Simulation summary

intermediate complex in the gas-phase insertion reaction of TiBr4 with SiH2 forming Ti(SiH2Br)Br3, singlet, not on the pathway, new bonds present alongside those to be cleaved
functional: r2SCAN-D4//ωB97X-D3(BJ)
remark: not checked against measurements
enthalpy at 298 K relative to the separated reactants: -125.8 kJ/mol

intermediate in the gas-phase ligand metathesis NbBr5 + AlCl3 → NbBr4Cl + AlBrCl2, in the singlet state, with the new bonds and those yet to be cleaved
functional: PBE0-D3(BJ)//ωB97X-D3(BJ)
remark: not checked against measurements
enthalpy at 298 K relative to the separated reactants: -97.1 kJ/mol

the reactant complex of the gas-phase reaction HfCpCl3 + cyclo[NHSiH2NHSiH2] → Hf(NHSiH2NHSiH2Cl)CpCl2, singlet; second reactant: a molecular model of a silazane ring of two Si; surface modeled: silicon nitride
functional: PW6B95-D3(BJ)//ωB97X-D3(BJ)
remark: not checked against measurements; a structure keeps a stray imaginary mode
enthalpy at 298 K relative to the separated reactants: -65.9 kJ/mol

product complex of the gas-phase protolysis ScCp3 + HCl → ScCp2Cl + CpH, spin singlet
functional: PW6B95-D3(BJ)//ωB97X-D3(BJ)
remark: not checked against measurements
enthalpy at 298 K relative to the separated reactants: -131.2 kJ/mol